DFT results

| Formula | Symmetry | Method | Remark | Result |
|---|---|---|---|---|
| CuFeInO4 | P2/m | r2SCAN+U | - | net moment 0.00 μB per atom |
| BiIn3Te6 | P3m1 | r2SCAN+rVV10 | - | energy of formation -0.36 eV per atom |
| Fe6CoPt | P4/mmm | r2SCAN | - | net moment 2.40 μB per atom |
| AuWSe3 | C2/m | r2SCAN+rVV10 | - | net moment 0.00 μB per atom |
| Ti4NbWN6 | Cm | r2SCAN | - | energy of formation -1.49 eV per atom |
| LiZr8CoPd8Pb8 | F-43m | r2SCAN | the magnetic order is undecided | net moment 0.08 μB per atom |
| Bi4Fe2O9 | Pc | r2SCAN+U | - | largest atomic moment 3.80 μB; magnetisation 0.00 T; lead of parallel spins over the best other order -67.3 meV per magnetic atom |
| Ta2MoN | Pmma | r2SCAN | - | density 14.16 g/cm³; energy above competing phases 104 meV/atom; cohesive energy 7.28 eV/atom; states at Fermi level 0.40 per eV per atom |
| BaSrTiF6 | Aea2 | r2SCAN+U | the magnetic order is undecided | net moment 0.22 μB per atom |
| Be2Al6O11 | P-1 | r2SCAN | - | volume 8.3 Å³ per atom |
| AgHg2InTe4 | P-42m | r2SCAN+rVV10 | - | energy of formation -0.24 eV per atom |
| Zn2MnSnO6 | Imma | r2SCAN+U+rVV10 | - | largest atomic moment 2.58 μB; magnetisation 0.00 T; lead of parallel spins over the best other order -2 meV per magnetic atom |
| ordered CuTe0.2S0.8 | P-3m1 | HSE06+D3 | - | volume 17.7 Å³ per atom |
| NaLiPdSe2 | Cmc21 | r2SCAN | - | electronic permittivity by r2SCAN 8.39 |
| CuO | P42/m | r2SCAN+U | - | bulk modulus 179 GPa |
| Rb2K3Ag4TbCu4F32 | P4 | HSE06 | - | density 3.75 g/cm³; energy above competing phases 31 meV/atom |